cesium rubidium neptunium bromide (Cs2RbNpBr6) (space group #14)
functional: r²SCAN+rVV10 shifted to the HSE06 gap
refractive index at 589 nm (at 14° from a): 1.67
refractive index at 589 nm (at 20° from c): 1.68
refractive index at 589 nm (along b): 1.69

praseodymium iron silicide (PrFe2Si2) (space group #139)
functional: r²SCAN
states at the Fermi level per eV per atom of its element (Pr 5d): 0.30
states at the Fermi level per eV per atom of its element (Fe 3d): 0.39
states at the Fermi level per eV per atom of its element (Si 3p): 0.14

NiAsTe (space group P21/c)
functional: r²SCAN
mean Bader basin volume (Ni): 12.3 Å³
mean Bader basin volume (As): 20.2 Å³
mean Bader basin volume (Te): 25.9 Å³

Ca2YMg intermetallic (space group #99)
functional: r²SCAN
mean Bader basin volume (Ca): 23.5 Å³
mean Bader basin volume (Y): 45.4 Å³
mean Bader basin volume (Mg): 47.2 Å³

calcium manganese zirconium nitride (CaMnZr2N4) (space group #63)
functional: r²SCAN
states at the Fermi level: 0.12 per eV per atom

bismuth antimonide (Bi5Sb7) (space group #8)
functional: r²SCAN+rVV10
states at the Fermi level per eV per atom of its element (Bi 6s): 0.003
states at the Fermi level per eV per atom of its element (Bi 6p): 0.011
states at the Fermi level per eV per atom of its element (Sb 5s): 0.002
states at the Fermi level per eV per atom of its element (Sb 5p): 0.015

strontium erbium neptunium oxide (SrErNpO6) (space group #163)
functional: r²SCAN
volume: 16.0 Å³/atom

BaCuAs (space group P63/mmc)
functional: r²SCAN+rVV10
sunlight absorbed by an opaque piece: 62 %
daylight through a 10 nm film: 31 %
width of hyperbolic range: 0.00 eV
mean interband ε2 from 800 to 2500 nm: 1.7